{"formula": "KIBr6", "sg": "P1", "xc": "r²SCAN+rVV10", "closest Br–Br contact distance [Å]": 2.38, "minimum I–Br interatomic distance [Å]": 2.65, "minimum K–Br interatomic distance [Å]": 3.22}